DFT results

Compound  Space group  Theory  G_Hill [GPa]  Young's modulus (Voigt–Reuss–Hill average) [GPa]  VRH Poisson's ratio  Polycrystalline longitudinal sound velocity [km/s]  Aggregate shear-wave velocity VS [km/s]  Debye temperature derived from elastic moduli [K]
Pb₂Sn₄Se₃Te₃  P2/m  SevenNet-0 (machine-learned potential)  17.94  46.46  0.295  3.030  1.633  172.7